Calculated properties

Calculations on the (100) surface of ScGeO (P4/nmm) (ending in ScGeO over ScGeO) with r²SCAN yield an E_surf of 1.11 J/m².
Calculations on the (101) surface of Sr2FeO4 (I4/mmm) (ending in half a plane of FeO over O) with r²SCAN yield an E_surf of 1.39 J/m².
Calculations on a (010) slab of In4Se3 (tetraindium triselenide) (Pnnm) (InSe-terminated, with In and Se beneath) with r2SCAN+rVV10 yield an E_surf of 0.38 J/m².
Calculations on the (0001) surface of Bi2Ge2S5 (P-3m1) (ending in S over Bi) with r2SCAN+rVV10 yield an E_surf of 0.15 J/m².
Calculations on the (10-11) surface of Mo6Fe7 (R-3m) (ending in Mo over Fe) with r²SCAN yield an E_surf of 2.79 J/m².
With r2SCAN+U, we obtain for the (001) surface of Fe2TeO6 (P42/mnm) (ending in FeO2 over TeO2) an E_surf of 1.54 J/m².
With r²SCAN, we obtain for the AuPd3Mg4(01-18) surface (R-3m) (AuPd3Mg4-terminated, with AuPd3Mg4 beneath) an E_surf of 1.11 J/m².
With r²SCAN, we obtain for the (110) surface of Ni3Si (Pm-3m) (ending in half a plane of Ni over NiSi) an E_surf of 2.56 J/m².
Calculations on the (131) surface of NdNiGa2 (Cmmm) (ending in Ni over Ga) with r²SCAN yield an E_surf of 1.27 J/m².
Calculations on the D019 Rh3Mo(10-11) surface (MoRh-terminated, with 2 Rh beneath) with r²SCAN yield an E_surf of 2.94 J/m².
With r2SCAN+U, we obtain for the (001) surface of CaCrSi4O10 (P4/ncc) (ending in half a plane of Ca over CrO4) an E_surf of 0.72 J/m².
With r²SCAN, we obtain for the (10-10) surface of Cu10Sn3 (P63/m) (ending in 2 Cu over Cu5Sn) an E_surf of 1.12 J/m².
Calculations on the NbCa3O6(10-2) surface (P2_1/c) (terminated by half a plane of Ca, with O beneath) with r²SCAN yield an E_surf of 0.63 J/m².
Calculations on the Mn2Rb3Cl7(101) surface (I4/mmm) (terminated by half a plane of Rb, with Cl, Rb and Cl beneath) with r2SCAN+U+rVV10 yield an E_surf of 0.32 J/m².
With r2SCAN+rVV10, we obtain for the Pd3MnBa2Sb4(112) surface (P-4m2) (PdSb-terminated, with Ba2MnPdSb2 beneath) an E_surf of 0.86 J/m².
Calculations on the MnLaTeO6(001) surface (C2/c) (terminated by half a plane of La, with O beneath) with r2SCAN+U yield an E_surf of 1.26 J/m².
With r²SCAN, we obtain for the Sc2VO8As(100) surface (I-4m2) (terminated by 2 O, with Sc2VO4As beneath) an E_surf of 0.66 J/m².
Calculations on the SnInBa2(100) surface (P2_1/m) (Sn-terminated, with Ba beneath) with r²SCAN yield an E_surf of 0.62 J/m².
With r²SCAN, we obtain for the α-silver difluoride(010) surface (Pbca) (F-terminated, with Ag beneath) an E_surf of 0.60 J/m².
Calculations on the TaCu2LaBa2O8(102) surface (P4/mmm) (terminated by half a plane of LaO, with O beneath) with r²SCAN yield an E_surf of 1.22 J/m².
With r²SCAN, we obtain for the IrTbGe2(103) surface (Immm) (TbGe2-terminated, with 2 Ge beneath) an E_surf of 1.21 J/m².
With r²SCAN, we obtain for the (100) surface of Ba2V3O9 (P21) (ending in O (out of 3 O) over 2 O (out of 3 O) and V) an E_surf of 0.67 J/m².
With r2SCAN+U, we obtain for the NiFeO5P(100) surface (Pnma) (O-terminated, with FeO2P beneath) an E_surf of 1.40 J/m².
With r²SCAN, we obtain for the (110) surface of CrB-type VB (Cmcm) (ending in V over B) an E_surf of 4.84 J/m².